Simulation summary

bare (111)-oriented rhodium surface, surface Rh atom (bonded to 9 Rh, and to Zn of the adsorbate; level with the adsorbate-free surface's top heavy atom; one of 3 alike) beside reacted ZnMe2 (split into CH3Zn (on Rh) and CH3 (on Rh)), surface coverage 1.01 nm⁻² | PBEsol ΔSCF on r²SCAN+rVV10 geometries (remark: its lab check passed, but had no case like this; other products may be lower) | Rh 3d5/2 core-electron binding energy (CEBE) from E_F on a scale anchored to one measured line: 306.80 eV | rhodium 3d5/2 core-electron binding energy shift (ΔCEBE) from the same level in the substrate: -0.41 eV